Q: What does r2SCAN+rVV10 give for tetragonal Mg1 Na2 Se4 Si1 in I-4?
A: The heat of formation is -1.09 eV per atom.

Q: What does r2SCAN give for tetragonal Ca1 Ga1 O1 Y2 in P4/mmm?
A: The heat of formation is -1.54 eV per atom.

Q: What does r2SCAN+rVV10 give for SrZnSb2 in I4/mmm?
A: The heat of formation is -0.69 eV per atom.

Task: estimate the r2SCAN result for CaMnOSe in Pnma.
Answer: heat of formation -2.12 eV per atom

Task: estimate the r2SCAN+rVV10 result for C9H18N2O4 in P21.
Answer: heat of formation -0.41 eV per atom

Task: estimate the r2SCAN result for orthorhombic Cu5 Mg13 Y5 in Cmcm.
Answer: heat of formation -0.16 eV per atom

Task: estimate the r2SCAN+rVV10 result for rhombohedral La1 P1 S1 Sr1 in R3m.
Answer: heat of formation -2.09 eV per atom

Task: estimate the r2SCAN result for monoclinic B4 Ni1 in Cm.
Answer: heat of formation 0.01 eV per atom

Q: What does r2SCAN give for orthorhombic aluminium arsenate (AlAsO4) in C2221?
A: The heat of formation is -2.16 eV per atom.
As measured, AlAsO4 (P3121) has a formation enthalpy of -1431.1 kJ/mol, or -2.4721 eV/atom (298.15 K).

Task: estimate the r2SCAN+rVV10 result for RbHgGa2I8 in P-3.
Answer: heat of formation -0.66 eV per atom

Q: What does r2SCAN give for orthorhombic B1 Ir1 Rh1 in Fdd2?
A: The heat of formation is -0.25 eV per atom.

Q: What does r2SCAN+rVV10 give for NaBaSb in P-62m?
A: The heat of formation is -1.07 eV per atom.

Q: What does r2SCAN+rVV10 give for CsAg2SbCl6 in R3?
A: The heat of formation is -1.16 eV per atom.

Task: estimate the r2SCAN result for PtAlCrO6 in P42nm.
Answer: heat of formation -1.85 eV per atom

Q: What does r2SCAN give for monoclinic Ag2 Y8 Zn1 in C2/m?
A: The heat of formation is -0.17 eV per atom.

Task: estimate the r2SCAN result for hexagonal Al3 Pd1 Pt2 Zr3 in P-62m.
Answer: heat of formation -1.03 eV per atom

Q: What does r2SCAN give for orthorhombic Al1 Th1 in Cmcm?
A: The heat of formation is -0.36 eV per atom.

Q: What does r2SCAN give for rhombohedral Cu4 Zn3 in R-3?
A: The heat of formation is -0.09 eV per atom.

Task: estimate the r2SCAN result for orthorhombic Eu1 La1 Pd2 in Amm2.
Answer: heat of formation -0.78 eV per atom

Q: What does r2SCAN give for hexagonal Au1 Pd2 Zn6 in P-62m?
A: The heat of formation is -0.30 eV per atom.

Task: estimate the r2SCAN+rVV10 result for monoclinic Cl9 Nb3 Rb2 in C2/m.
Answer: heat of formation -1.84 eV per atom

Task: estimate the r2SCAN+rVV10 result for orthorhombic Au1 K1 Pa1 Te3 in Cmcm.
Answer: heat of formation -0.96 eV per atom

Q: What does r2SCAN+rVV10 give for triclinic C6H7K2NO9S in P-1?
A: The heat of formation is -0.86 eV per atom.

Q: What does r2SCAN give for monoclinic Mg3 N6 U1 Y2 in C2/m?
A: The heat of formation is -1.45 eV per atom.